DFT results

Q: What does DFT-r2SCAN give for the (001) surface plane of HfRh4Zn2Ga intermetallic (space group P4/mmm) (terminated by half a layer of ZnGa, with 2 Rh beneath)?
A: The directionally averaged tensile surface stress is 2.1 N/m.

Q: What does PBE0 give for the Y–H complex (Y_Al–H_i) in 2H-AlN?
A: The association energy for (Y_Al–H_i)^{•} from Y_Al^{×} + H_i^{•} (energy cost of separating the pair) is 0.79 eV and the association energy for (Y_Al–H_i)′ from Y_Al^{×} + H_i′ (energy cost of separating the pair) is 0.46 eV.

Q: What does DD-RSH-CAM give for a H interstitial in ordered In0.125Ga0.875N (space group Cm) (remark: further charges may be stable)?
A: The (+1/-1) charge transition level above the VBM is 3.01 eV and the (+1/-1) charge transition level below the CBM is 0.06 eV.

Q: What does DFT-r2SCAN give for the (100) surface plane of calcium platinum oxide Ca2PtO4 (space group Pbam) (O-terminated, with O and Ca beneath, from the bulk band edges)?
A: The electron affinity χ is 3.5 eV.